Within MACE-MPA-0 (machine-learned potential), RuPtNi2Si2Ge2 (space group P1) (2 + 2 superlattice) is found to have a shear modulus (Hill average) of 58.15 GPa, a Young's modulus (Hill average) of 154.8 GPa, a Poisson's ratio (Hill average) of 0.331, a longitudinal speed of sound in a polycrystal of 5.067 km/s, a transverse speed of sound in a polycrystal of 2.547 km/s and an elastic Debye temperature of 350.8 K.
Within PET-OMat-S (machine-learned potential), TiNiCo2Si2 (space group P21/c, no. 14) (2 + 2 superlattice) is found to have a shear modulus (Hill average) of 61.95 GPa, a Young's modulus (Hill average) of 167.1 GPa, a Poisson's ratio (Hill average) of 0.348, a longitudinal speed of sound in a polycrystal of 6.462 km/s, a transverse speed of sound in a polycrystal of 3.118 km/s and an elastic Debye temperature of 453.4 K.
Measurements on FeCoNi (Fm-3m) find a shear modulus of 60 GPa (polycrystal). Measurements on FeCoNi (fcc, Fm-3m) find a Young's modulus of 162.3 GPa (tensile test). Within MACE-MPA-0 (machine-learned potential), FeCoNi (space group P3m1, no. 156) is found to have a shear modulus (Hill average) of 65.64 GPa, a Young's modulus (Hill average) of 173.6 GPa, an elastic constant C11 of 278.2 GPa, an elastic constant C12 of 114.2 GPa, an elastic constant C13 of 92.36 GPa and an elastic constant C33 of 309.9 GPa.
Sc2ZrAs2SeS (space group Pmmm, no. 47) (1 + 1 superlattice) was studied in MACE-MPA-0 (machine-learned potential), where its shear modulus (Hill average) equals 46.85 GPa, its Young's modulus (Hill average) equals 117.1 GPa, its highest zone-centre vibration of the computed cell equals 264.2 cm⁻¹, its Poisson's ratio (Hill average) equals 0.249, its longitudinal speed of sound in a polycrystal equals 5.430 km/s and its transverse speed of sound in a polycrystal equals 3.138 km/s.
Within PET-OMAD-S (machine-learned potential), Ga4P2AsSb (space group Cm, no. 8) is found to have a shear modulus (Hill average) of 36.69 GPa and a Young's modulus (Hill average) of 92.81 GPa.
Within PET-OMat-S (machine-learned potential), ZrTiGe2 (space group Pmn21, no. 31) is found to have a shear modulus (Hill average) of 62.43 GPa, a Young's modulus (Hill average) of 160.2 GPa and a highest zone-centre vibration of the computed cell of 270.6 cm⁻¹.
Within PET-OMat-S (machine-learned potential), Co2AgCuSn4 (space group P2/m, no. 10) is found to have a shear modulus (Hill average) of 33.09 GPa, a Young's modulus (Hill average) of 87.87 GPa and a highest zone-centre vibration of the computed cell of 239.1 cm⁻¹.
Hf2SiGeO8 (space group I-4) was studied in SevenNet-l3i5 (machine-learned potential), where its shear modulus (Hill average) equals 90.09 GPa, its Young's modulus (Hill average) equals 238.5 GPa, its elastic constant C11 equals 386.3 GPa, its elastic constant C12 equals 182.8 GPa, its elastic constant C13 equals 147.6 GPa and its elastic constant C33 equals 318.5 GPa.